compound, symmetry, method, remark, result
ScGaO3, Pcca, r2SCAN+D3(BJ)-ATM, -, hole conductivity effective mass (directional harmonic mean) 0.865 mₑ
Y2ScInN4 (yttrium scandium indium nitride), No. 139, r²SCAN, -, hole conductivity effective mass (directional harmonic mean) 0.340 mₑ
scandium orthoaluminate, No. 221, TASK, -, hole conductivity effective mass (directional harmonic mean) 0.674 mₑ
ordered Al2Se1.5S1.5, No. 8, r2SCAN+D4, doubtful, hole conductivity effective mass (directional harmonic mean) 0.678 mₑ
I1 In1 O6 Ra1, No. 149, r2SCAN+D4, doubtful, hole conductivity effective mass (directional harmonic mean) 2.736 mₑ
Al3 As2 Sb1, No. 156, GGA-PBEsol, -, hole conductivity effective mass (directional harmonic mean) 0.270 mₑ; arithmetic mean of the Voigt and Reuss shear moduli 33.59 GPa; aggregate Young's modulus Y (VRH) 85.82 GPa; single-crystal elastic constant C11 113.1 GPa; single-crystal elastic constant C12 43.78 GPa
MgCuP (magnesium copper phosphide), No. 216, AM05, -, hole conductivity effective mass (directional harmonic mean) 0.209 mₑ
SrCuCl4 (strontium copper chloride), No. 140, TASK, not the ground state; doubtful, hole conductivity effective mass (directional harmonic mean) 1.158 mₑ
LiCuAl2Se4 (lithium copper aluminum selenide), No. 121, WC, doubtful, hole conductivity effective mass (directional harmonic mean) 0.574 mₑ
BaSrAuP (barium strontium gold phosphide), No. 216, EV93, -, hole conductivity effective mass (directional harmonic mean) 0.270 mₑ
CsRbAg2Te2 (cesium rubidium silver telluride), No. 164, r2SCAN+D3(BJ), -, hole conductivity effective mass (directional harmonic mean) 0.188 mₑ
Cd4SiGeO8, F-43m, HLE16, -, hole conductivity effective mass (directional harmonic mean) 1.666 mₑ
Hf3 S3 Se2 Te1, No. 146, SCAN+rVV10, -, hole conductivity effective mass (directional harmonic mean) 0.276 mₑ
K1 La2 O2 S4 Ta1, No. 2, vdW-DF2, doubtful, hole conductivity effective mass (directional harmonic mean) 2.562 mₑ
In2Al3P4Sb, Cm, r²SCAN, doubtful, hole conductivity effective mass (directional harmonic mean) 0.275 mₑ
intermetallic LiTiRhPb, No. 216, rSCAN, doubtful, hole conductivity effective mass (directional harmonic mean) 0.879 mₑ
B3PAsSb, Cm, r²SCAN, -, hole conductivity effective mass (directional harmonic mean) 0.240 mₑ; arithmetic mean of the Voigt and Reuss shear moduli 127.1 GPa; aggregate Young's modulus Y (VRH) 290.3 GPa; νH 0.142; Vickers hardness predicted by an empirical model 19.19 GPa
O8 Si1 Sn1 Zn4, No. 216, GGA-PBEsol, doubtful, hole conductivity effective mass (directional harmonic mean) 2.324 mₑ
AlVO4, F-43m, r²SCAN, doubtful, hole conductivity effective mass (directional harmonic mean) 1.808 mₑ
Br1 Cs1 K2 O1, No. 123, r²SCAN, -, hole conductivity effective mass (directional harmonic mean) 0.915 mₑ; arithmetic mean of the Voigt and Reuss shear moduli 11.53 GPa; aggregate Young's modulus Y (VRH) 29.05 GPa; single-crystal elastic constant C11 44.52 GPa; single-crystal elastic constant C12 13.79 GPa
Ca4MgS5 (calcium magnesium sulfide), No. 71, GGA-PBEsol, -, hole conductivity effective mass (directional harmonic mean) 0.485 mₑ; arithmetic mean of the Voigt and Reuss shear moduli 42.42 GPa; aggregate Young's modulus Y (VRH) 104.2 GPa; νH 0.228; polycrystalline longitudinal sound velocity 6.708 km s⁻¹; transverse sound velocity vt of the polycrystalline aggregate 3.980 km s⁻¹
Be2 F3 H1, No. 5, LAK, -, hole conductivity effective mass (directional harmonic mean) 1.781 mₑ
YLu3S8 (yttrium lutetium sulfide), No. 1, vdW-DF-C09, -, hole conductivity effective mass (directional harmonic mean) 0.786 mₑ
Ca2HgF6, Immm, AM05, doubtful, hole conductivity effective mass (directional harmonic mean) 3.186 mₑ